{"formula": "Sn₅Ge₇Si₄", "sg": "P3m1", "xc": "MACE-MPA-0 (machine-learned potential)", "formation enthalpy [eV atom⁻¹]": 0.09}
{"formula": "Sr₂ZrTiO₆", "sg": "Amm2", "xc": "DFT (PBE)", "remark": "doubtful: it includes the strain energy of another functional's geometry", "formation enthalpy [eV atom⁻¹]": -3.17}